First-principles data

PET-OMAD-S (machine-learned potential) run on Nb3Ga2C in P4132, (001) surface, 8.8 Å film finished: E_surf = 2.45 J/m^2